Simulation summary

formula & space group & system & theory & remark & result \\
\hline
cubic aluminum & #225 & unsupported 0.42-nm-thick nanosheet with (110) faces, made, [001] transport, 3 ML slab, 300 K & RPBE on rescaled r2SCAN geometries & not checked against measurements & G_ball/W 6.60 G₀/nm; Sharvin conductance per unit area 1.19 ×10¹⁵ S/m²; ballistic conductance per unit area relative to bulk 0.776; conductivity relative to bulk at the same constant relaxation time 0.636 \\
Pbcn-phase HfO2 supercell with substitutional doping of 12.5 Al per 100 cations and 6.25 F per 100 anions & - & cell and ions relaxed to zero stress, single Hf28Al4O60F4 SQS cell & r2SCAN+rVV10 & not checked against measurements & pseudocubic short-axis length 4.861 Å; pseudocubic lattice parameter b_pc, with a_pc ≤ b_pc ≤ c_pc 5.147 Å; length of the longest pseudocubic cell edge 5.617 Å \\
molecularly adsorbed 1,3-cyclohexadiene on Ir (111) & - & 1.61 nm² cell, chd: 1,3-cyclohexadiene & optB88-vdW//rev-vdW-DF2 & not checked against measurements; at best metastable in rev-vdW-DF2; a forced packing, past saturation & adsorption energy per adsorbate averaged over the adlayer, 4.3 per square nanometre, negative if bound -0.89 eV; adsorption energy per adsorbate averaged over the adlayer, 5.6 per square nanometre, negative if bound 0.35 eV \\
B20 cobalt monosilicide & - & C on the Si site & DFT (PBEsol) & not checked against measurements & formation energy change ΔE_form for a -1.5% hydrostatic change in cell volume -88 meV; formation energy change ΔE_form for a +1.5% hydrostatic change in cell volume 71 meV; ΔE_f at -2% biaxial strain in the (001) plane -216 meV; ΔE_f at +2% biaxial strain in the (001) plane 55 meV; ΔE_f at -1% strain under uniaxial stress along [100] -32 meV; ΔE_f at +1% strain under uniaxial stress along [100] 16 meV \\
solid Zn(C8H11N2)(tBu) (C8H11N2 has SMILES CC(C)N=Cc1ccc[n-]1) & - & 4 formula units per primitive cell of the P21/c molecular crystal & rev-vdW-DF2 & this method missed its lab check on differences between like compounds; this functional's sublimation energies depend on the pseudopotentials & static sublimation energy without vibrational contributions 111.8 kJ mol⁻¹; sublimation enthalpy at 298 K, estimated as the static lattice energy magnitude minus 2RT 106.8 kJ mol⁻¹; energy cost of breaking up the lattice into free molecules without geometry relaxation 120.5 kJ mol⁻¹; molecular relaxation energy (gas-phase minimum minus isolated molecule at its crystal geometry) -8.7 kJ mol⁻¹ \\
gas-phase reaction Si2Cl6 + HF → Si(SiCl3)FCl2 + HCl & - & - & CCSD(T)//PBE0-D3(BJ) & not checked against measurements; the barrier from the reactants' complex may be much higher & Δ‡H (one step, 298 K, from separated reactants) 112.0 kJ mol⁻¹ \\
reaction of [Hf(OH)4(H2O)2] with HCO3⁻ and H⁺ in water to give [Hf(CO3)(OH)2(H2O)3] and H2O & - & ligand, in any protonation state: carbonate & r2SCAN-D4/SMD//B3LYP-D4 with no outer waters and a literature proton hydration energy & not checked against measurements, and ωB97M-V/SMD's mean absolute error on binding constants is 8.1 log units & decadic logarithm of K_eq at 25 °C 11.0 \\
GaN, layered hexagonal, buckling suppressed by constraint, Sc dopant on 33.3% of cation sites & - & cell and ions relaxed to zero stress, single Ga32Sc16N48 SQS cell & r2SCAN+rVV10 & - & volume per cation site 23.41 Å³; lattice parameter ratio c/a 1.316 \\